Task: estimate the DFT-PBEsol result for NbVAu2 (space group P4/mmm, no. 123) (biaxial ε∥ = -0.75%, (110) plane).
Answer: cell volume per atom 15.8 Å3/atom

Task: estimate the DFT (r2SCAN) result for MoPt2-type WPt2 (under uniaxial strain of -1.5% in the [100] direction).
Answer: cell volume per atom 15.1 Å3/atom